At the RPBE level, a (001)-oriented surface of tetragonal Nd₅CSe₄ in I4/m, tetragonal shows a RPBE adsorption energy of N of -1.18 eV.
According to r²SCAN+rVV10, monoclinic Ga₁₆Ge₃₂Sb₁₆Cl in P2, monoclinic (non-spin-polarized) has a formation energy per atom of 0.0 eV atom⁻¹.
According to DD-r²SCANH with spin-orbit coupling, orthorhombic SrTa₂Sb₂O₉ in Fmm2, orthorhombic has a calculated band gap of 3.7 eV.
At the DFT-r2SCAN level, Tb2PdGe2 in C2/m shows a shear modulus of 54 GPa and a modulus of elasticity of 138 GPa.